Computed values

V2H (C2/m) by r²SCAN => mean atoms-in-molecules (AIM) basin volume for V 12.0 Å^3, mean atoms-in-molecules (AIM) basin volume for H 4.5 Å^3
LaNiPtAl (R3m) by r²SCAN => mean atoms-in-molecules (AIM) basin volume for La 22.4 Å^3, mean atoms-in-molecules (AIM) basin volume for Ni 19.2 Å^3, mean atoms-in-molecules (AIM) basin volume for Pt 28.7 Å^3, mean atoms-in-molecules (AIM) basin volume for Al 9.0 Å^3
ErAgSn (P-62m) by r²SCAN => mean atoms-in-molecules (AIM) basin volume for Er 17.7 Å^3, mean atoms-in-molecules (AIM) basin volume for Ag 22.4 Å^3, mean atoms-in-molecules (AIM) basin volume for Sn 28.8 Å^3
ScHf2NiIr2Al3 (Amm2) by r²SCAN => mean atoms-in-molecules (AIM) basin volume for Sc 10.4 Å^3, mean atoms-in-molecules (AIM) basin volume for Hf 13.3 Å^3, mean atoms-in-molecules (AIM) basin volume for Ni 25.2 Å^3, mean atoms-in-molecules (AIM) basin volume for Ir 28.9 Å^3, mean atoms-in-molecules (AIM) basin volume for Al 9.4 Å^3
LiCaCoF$_6$ (C2/c) by r2SCAN+U => mean atoms-in-molecules (AIM) basin volume for Li 2.9 Å^3, mean atoms-in-molecules (AIM) basin volume for Ca 12.0 Å^3, mean atoms-in-molecules (AIM) basin volume for Co 7.1 Å^3, mean atoms-in-molecules (AIM) basin volume for F 14.6 Å^3
La2RhPd3P4 (P-4m2) by r²SCAN => mean atoms-in-molecules (AIM) basin volume for La 20.3 Å^3, mean atoms-in-molecules (AIM) basin volume for Rh 17.8 Å^3, mean atoms-in-molecules (AIM) basin volume for Pd 17.1 Å^3, mean atoms-in-molecules (AIM) basin volume for P 17.0 Å^3
Cd(OH)Cl (P6$_3$mc) by r2SCAN+rVV10 => mean atoms-in-molecules (AIM) basin volume for Cd 15.2 Å^3, mean atoms-in-molecules (AIM) basin volume for O 15.0 Å^3, mean atoms-in-molecules (AIM) basin volume for H 2.2 Å^3, mean atoms-in-molecules (AIM) basin volume for Cl 26.4 Å^3
Sr2PdCu3Sb4 (P-4m2) by r²SCAN => mean atoms-in-molecules (AIM) basin volume for Sr 19.5 Å^3, mean atoms-in-molecules (AIM) basin volume for Pd 22.0 Å^3, mean atoms-in-molecules (AIM) basin volume for Cu 16.8 Å^3, mean atoms-in-molecules (AIM) basin volume for Sb 28.9 Å^3